{"compound": "LiSCN", "space_group": "C2/m", "method": "r2SCAN+rVV10", "enthalpy of formation [eV per atom]": -0.4}
{"compound": "LaF3", "space_group": "P6_3/mmc, hexagonal", "method": "DFT (PBEsol)", "enthalpy of formation [eV per atom]": -4.1, "measured": "LaF3 (P-3c1): formation enthalpy -421 kcal/mol (298 K)"}